Calculated properties

LuAg2 (I4/mmm) | AM05 | volume 19.6 Å3/atom